Simulation summary

[harmonic transition-state theory on rev-vdW-DF2] conversion of surface-bound cyclo[C(CHCH3)CHCHCHCH] to cyclo[C(CHCH2)CHCHCHCH] by O adatoms, with OH* as co-product, on Mo(110) (remark: this method missed its lab check on barriers): common logarithm of the rate constant of the forward reaction in s⁻¹ per site, at 200 °C and unit coverages = 2.3, common logarithm of the rate constant of the forward reaction in s⁻¹ per site, at 300 °C and unit coverages = 4.1, common logarithm of the rate constant of the forward reaction in s⁻¹ per site, at 400 °C and unit coverages = 5.4, common logarithm of the rate constant of the back reaction in s⁻¹ per site, at 300 °C and unit coverages = 7.3
[harmonic transition-state theory on rev-vdW-DF2] surface reaction CH3CH2CH2CH_ads → CH3CH2CH2C_ads + H_ads on single-crystal Rh(111) (remark: this method missed its lab check on barriers): decadic logarithm of the forward rate coefficient in s⁻¹ at 200 °C = 13.0, decadic logarithm of the forward rate coefficient in s⁻¹ at 300 °C = 13.0, decadic logarithm of the forward rate coefficient in s⁻¹ at 400 °C = 13.0, common logarithm of the rate constant of the back reaction in s⁻¹ per site, at 300 °C and unit coverages = 5.8
[harmonic transition-state theory on rev-vdW-DF2] reaction Ru(tmm)(CO)3* → Ru(CH2C(CH)CH2)(CO)3* + H* on Ru(0001) precovered with 10.1 H per nm², 1.59 nm² cell, tmm: trimethylenemethane (remark: this method missed its lab check on clean surfaces' barriers; an adsorbed state may be short-lived; the search may have missed a lower arrangement of the layer; may be too fast, as any rise to the separated fragments isn't counted): decadic logarithm of the forward rate coefficient in s⁻¹ at 200 °C = 12.3, decadic logarithm of the forward rate coefficient in s⁻¹ at 300 °C = 12.5, decadic logarithm of the forward rate coefficient in s⁻¹ at 400 °C = 12.6
[harmonic transition-state theory on rev-vdW-DF2] Mo(CO)4(ads) → Mo(CO)3(ads) + CO(ads) on Si-terminated t-MoSi2(112) (remark: this method missed its lab check on barriers): decadic logarithm of the forward rate coefficient in s⁻¹ at 200 °C = 3.1, decadic logarithm of the forward rate coefficient in s⁻¹ at 300 °C = 5.0, decadic logarithm of the forward rate coefficient in s⁻¹ at 400 °C = 6.3, common logarithm of the rate constant of the back reaction in s⁻¹ per site, at 300 °C and unit coverages = 1.7
[harmonic transition-state theory on rev-vdW-DF2] formation of SiCl2I* and an adsorbed iodine atom from SiCl2I2* on silicon-terminated C49-type TiSi2(021) (Miller indices for a < c < b) (remark: this method missed its lab check on barriers): decadic logarithm of the forward rate coefficient in s⁻¹ at 200 °C = 12.4, decadic logarithm of the forward rate coefficient in s⁻¹ at 300 °C = 12.5, decadic logarithm of the forward rate coefficient in s⁻¹ at 400 °C = 12.5, log10 of the probability of reaction per surface impingement from the gas at 300 °C = -0.1
[harmonic transition-state theory on RPBE//rev-vdW-DF2] acac(ads) + H2O(ads) → Hacac(ads) + OH(ads) on Ir(111), Hacac: acetylacetone (enol), acac: acetylacetonate: common logarithm of the rate constant of the forward reaction in s⁻¹ per site, at 200 °C and unit coverages = 6.1, common logarithm of the rate constant of the forward reaction in s⁻¹ per site, at 300 °C and unit coverages = 7.1, common logarithm of the rate constant of the forward reaction in s⁻¹ per site, at 400 °C and unit coverages = 7.8